Task: estimate the r²SCAN result for TiMn$_{2}$O$_{6}$ (space group P-31m).
Answer: shear modulus G 137 GPa and tensile modulus 348 GPa

Task: estimate the the RPA on the volume (on r²SCAN's orbitals) result for AlCu$_{2}$BS$_{4}$ (space group I-4).
Answer: V$_{RPA}$ 16.23 A^3/atom